Computed values

Q: What does HSE06 at r2SCAN's lattice give for the P_{O} defect in IGZO (P2/m, monoclinic) (ordered rows of Ga and Zn, defect charge +1, C1 (pseudo-Cs) symmetry) (remark: the structure may be metastable in r2SCAN)?
A: The P–O bond length at the defect is 1.691 Å.